DFT results

TASK gives ordered Ga<sub>0.5</sub>Al<sub>0.5</sub>Sb (P-4m2) (ordered, space group P-4m2, 22% unlike pairs) a theoretical VBM–CBM gap of 1.42 eV. SevenNet-l3i5 (machine-learned potential) gives Cu<sub>2</sub>Ge (Fm-3m) a formation energy per atom of 0.14 eV/atom. r²SCAN gives Ti3Ir2Cu2Al (Pmm2) a density of states N(E) averaged over approximately E<sub>F</sub> ± 0.2 eV of 0.661 states/eV per atom. GFN1-xTB (tight binding) predicts that ordered MoS<sub>0.5</sub>Se<sub>1.5</sub> (P3m1) (remark: doubtful: it relaxed to a cell whose proportions differ from the given one's by over 8%; without LO-TO splitting) has a highest phonon wavenumber at q = 0 (without LO–TO splitting) of 360 1/cm. HSE gives cubic CsMnCl<sub>3</sub> a magnetic moment of 0.00 μB/atom. HSE gives MgZrF<sub>6</sub> (P4/mmm) (biaxially strained by +0.8% in the (001) plane) a theoretical VBM–CBM gap of 1.81 eV. rev-vdW-DF2 predicts that ZrRu<sub>3</sub>N<sub>4</sub> (Cmmm) (under 3 GPa) has a density of states N(E) averaged over approximately E<sub>F</sub> ± 0.2 eV of 0.937 states/eV per atom. PET-OMat-S (machine-learned potential) predicts that Ta<sub>4</sub>ReWMnV (Pmm2) has a formation energy per atom of -0.20 eV/atom. PBEsol+DMFT predicts that MoZrTi<sub>2</sub>O<sub>8</sub> (P422) has a maximum PM-phase persistent d-shell moment of 1.800 Bohr magnetons and a maximum equal-time d-shell moment of 2.155 Bohr magnetons. rev-vdW-DF2 predicts that ScGeTe<sub>4</sub> (Cmc2<sub>1</sub>) (under 1.5 GPa) has a volume of 27.8 Å³ per atom. GGA-PBEsol predicts that CsScSe<sub>2</sub> (Immm) (under 8 GPa) has a median photon energy of the optical transitions of 4.831 eV. r²SCAN gives Ta<sub>12</sub>RhAuSb<sub>2</sub> (Pmm2) (biaxially strained by +1.6% in the (001) plane) a longest Ta–neighbour distance in the first coordination sphere of 3.271 angstrom and a strain perpendicular to the (001) plane of -0.873 %. r²SCAN predicts that Co<sub>2</sub>PtNi<sub>4</sub> (Imm2) has a density of states N(E) averaged over approximately E<sub>F</sub> ± 0.2 eV of 0.930 states/eV per atom, a spin polarisation in the vicinity of the Fermi level of -68.17 % and a largest local magnetic moment (spin contribution) of 2.071 Bohr magnetons. rVV10 predicts that C<sub>3</sub>H<sub>20</sub>Cl<sub>2</sub>N<sub>2</sub>O<sub>5</sub>Pt (P-1) (under 2 GPa) (remark: doubtful: the cell isn't fully relaxed) has a lowest q = 0 optical phonon frequency ν<sub>opt</sub> (minus sign if imaginary) of -127.8 1/cm. rev-vdW-DF2 predicts that Sc<sub>6</sub>S<sub>2</sub>Se<sub>2</sub>Te<sub>5</sub> (C2/m) (remark: doubtful) has an electron band mass of 0.54 m₀. mBJ predicts that ordered Sn<sub>0.5</sub>Si<sub>0.5</sub>O<sub>2</sub> (R3m) (remark: doubtful) has a harmonic average of the effective mass of holes over crystal directions of 4.292 m₀. r²SCAN gives TiMoRu<sub>2</sub> (P4/mmm) a Fermi velocity averaged over the Fermi surface of 4.531 10⁵ m/s. MACE-MPA-0 (machine-learned potential) gives LiAg<sub>3</sub> (Pm-3m) an aggregate compressional wave velocity V<sub>P</sub> of 3.437 km/s, a transverse wave speed c<sub>T</sub> in a polycrystalline solid of 1.719 km/s and a Debye temperature from elastic constants of 222.0 K. HSE predicts that Sn<sub>2</sub>CdS<sub>3</sub> (I4/mmm) (I4/mmm ordering) has a density of states N(E) averaged over approximately E<sub>F</sub> ± 0.4 eV of 0.035 states/eV per atom. r²SCAN+D3(BJ) predicts that Hf<sub>2</sub>NbS<sub>3</sub>Te<sub>3</sub> (P3m1) has a unit cell dimension a of 3.681 angstrom, a length of lattice vector c of 19.14 angstrom, a crystallographic density D<sub>x</sub> of 6.869 g/cm3 and an average distance from each atom to its closest neighbor of 2.665 angstrom. HSE06+D3 gives SbCl<sub>5</sub> (P6<sub>3</sub>/mmc) a theoretical E<sub>g</sub>^dir of 3.177 eV. HSE predicts that Pt<sub>3</sub>SiGe<sub>4</sub> (Pm) has a theoretical VBM–CBM gap of 0.00 eV. LAK predicts that Ta<sub>2</sub>Co<sub>3</sub>Cu (R-3m) (remark: doubtful: it includes the strain energy of another functional's geometry) has a formation energy per atom of 0.19 eV/atom. HSE06+D3(BJ) predicts that C<sub>8</sub>H<sub>10</sub>N<sub>2</sub> (P2<sub>1</sub>/c) (under 2 GPa) has a theoretical VBM–CBM gap of 7.46 eV.